DFT results

Within PBE0-D3(BJ) on r2SCAN+rVV10 geometries, one Kr atom in vitreous TiSi2O6 (at one cell's bottleneck, in a ring of 1 Ti, 7 Si and 8 O atoms, centred 1.77 Å from the nearest atom of the undisturbed glass, closest contact Kr to O 2.76 Å) (remark: not checked against measurements; a learned potential made the glass) is found to have a gas permeation barrier, taken as the maximum insertion energy along the easiest path through the glass with respect to the free gas of 1.84 eV and an overall diffusion barrier along the optimal minimum-energy path (MEP) through the glass, referenced to the lowest-energy site of 2.03 eV.
One H2 molecule in vitreous GeSe2 (single-cell bottleneck, center-to-nearest-atom distance 2.59 Å in the pristine glass, closest approach 2.77 Å between H and Se) was studied in PBE0-D3(BJ) on r2SCAN+rVV10 geometries (remark: not checked against measurements; a learned potential made the glass), where its gas permeation barrier, taken as the maximum insertion energy along the easiest path through the glass with respect to the free gas equals 0.22 eV and its overall diffusion barrier along the optimal minimum-energy path (MEP) through the glass, referenced to the lowest-energy site equals 0.37 eV.
One CH4 molecule in amorphous As2Se3 was studied in r2SCAN+rVV10 (remark: not checked against measurements; a learned potential made the glass; in some cells one of the path's saddles is unconfirmed, so the barrier may be too low, or a lower path may be missing), where its permeation energy barrier ΔE_perm (top of the easiest pathway through the glass, with the free gas as zero), median value for 5 cells equals 1.08 eV, its gas permeation activation barrier with zero-point vibrational energy (free gas to the highest point on the easiest path through the amorphous matrix, median for 5 cells) equals 1.15 eV, its energy barrier for diffusion along the easiest path through the glass (highest point minus lowest-energy site, median of 5 supercells) equals 1.13 eV and its ZPE-corrected diffusion barrier (highest point on the lowest-barrier path through the glass, relative to the most stable site, median of 5 cells) equals 1.18 eV.
One N2 molecule in vitreous Na2Si2O5 (at one cell's bottleneck, in a ring of 4 Na, 3 Si and 7 O atoms, centred 1.28 Å from the nearest atom of the undisturbed glass, closest contact N to Na 2.48 Å) was studied in r2SCAN+rVV10 (remark: not checked against measurements; a learned potential made the glass; bonds of the glass change; a lower path may be missing), where its gas permeation barrier, taken as the maximum insertion energy along the easiest path through the glass with respect to the free gas equals 1.42 eV, its overall diffusion barrier along the optimal minimum-energy path (MEP) through the glass, referenced to the lowest-energy site equals 1.46 eV and its ZPE correction to the permeation barrier equals 0.05 eV.